crystal	space group	functional	result
SrH2CdO2Cl2	P3m1, no. 156	GW (G0W0@HSE06)	calculated smallest direct gap 5.993 eV
NiAlMo2	Cmmm, no. 65	PBEsol+SOC	net moment 0.04 μB/atom